First-principles data

## CoGaNiTa (F-43m, no. 216)
HSE results
remark: doubtful: a missing or small moment may come from starting with too little spin, or none
formation energy: -0.18 eV/atom

## AuBa2P3Pd4 (P-4m2, no. 115)
HSE results
calculated bandgap energy: 0.00 eV